Computed values

YMg6Ag4 (P-6m2)
functional: r²SCAN
bulk modulus B: 59 GPa

Zn2PtIrCo2Ti2 (P-4m2, No. 115)
functional: r²SCAN
average Bader volume per Ti atom: 9.0 Å³
average Bader volume per Co atom: 13.0 Å³
average Bader volume per Ir atom: 20.9 Å³
average Bader volume per Pt atom: 21.0 Å³
average Bader volume per Zn atom: 11.2 Å³

Mn3AsN (I4/mcm)
functional: r²SCAN
N 2p orbital occupancy per atom: 4.5
centre of gravity of the occupied N 2p states with respect to the Fermi energy: -5.40 eV

Al4Li9 (C2/m, No. 12)
functional: r²SCAN
interband imaginary permittivity ε″ at 0.5 eV: 65
interband imaginary permittivity ε″ at 0.75 eV: 24
interband imaginary permittivity ε″ at 1 eV: 16
interband imaginary permittivity ε″ at 1.25 eV: 9.3
interband imaginary permittivity ε″ at 1.5 eV: 9.0
interband imaginary permittivity ε″ at 2 eV: 15

UScK2Te4 (P2/m, No. 10)
functional: r²SCAN+rVV10
maximum local spin magnetic moment μ_spin within a sphere: 2.77 μ_B

NaMg4Os2H13 (P63/mmc)
functional: r²SCAN
Os 5d orbital occupancy per atom: 7.6
Os 5d-band center vs. VBM (occupied states): -1.44 eV
H 1s orbital occupancy per atom: 1.4
H 1s-band center vs. VBM (occupied states): -3.37 eV

AlRh4Ca2Si3 (P-4m2, No. 115)
functional: r²SCAN
R(450 nm): 50 %
R(550 nm): 56 %
R(633 nm): 63 %
R(650 nm): 64 %

SnScBa2O6 (Fm-3m, No. 225)
functional: r²SCAN
saturation magnetic polarisation Js: 0.081 T
spin polarization at the Fermi level: -99 %

Ni2Se3O8 (C2/c)
functional: r²SCAN+U
C11: 88.1 GPa
C12: 22.1 GPa
C13: 26.3 GPa
C22: 105 GPa
C23: 22.9 GPa
C33: 110 GPa

Pt3TaLa2Si4 (P-4m2, No. 115)
functional: r²SCAN
interband imaginary permittivity ε″ at 3 eV: 12
interband imaginary permittivity ε″ at 5 eV: 9.3

Hf4Zr2Ga3N3 (C2/c)
functional: r²SCAN
N_5d(EF) of Hf in states/(eV·Hf atom): 0.47
N_4d(EF) of Zr in states/(eV·Zr atom): 0.55
N_4s(EF) of Ga in states/(eV·Ga atom): 0.013
N_4p(EF) of Ga in states/(eV·Ga atom): 0.20
N_2p(EF) of N in states/(eV·N atom): 0.051

CoCrS3 (P21/m)
functional: r²SCAN
mean Cr spin magnetic moment including the spin polarization it induces: 3 μ_B

MoWErNaO8 (I-4, No. 82)
functional: r²SCAN
Mo–O nearest-neighbor distance: 1.78 Å
W–O nearest-neighbor distance: 1.79 Å
Er–O nearest-neighbor distance: 2.34 Å
Na–O nearest-neighbor distance: 2.45 Å

RhZrGe (P-62m, No. 189)
functional: r²SCAN
N_4d(EF) of Zr in states/(eV·Zr atom): 0.20
N_4d(EF) of Rh in states/(eV·Rh atom): 0.12
N_4s(EF) of Ge in states/(eV·Ge atom): 0.009
N_4p(EF) of Ge in states/(eV·Ge atom): 0.052

ErSb2O4Cl (P4/mmm, No. 123)
functional: r²SCAN
mean atomic volume: 15.4 Å^3/atom

lutetium iodide (R-3, No. 148)
functional: r²SCAN+rVV10
I quadrupolar coupling magnitude: 307 MHz
maximum iodine nuclear quadrupole resonance (NQR) frequency: 91.6 MHz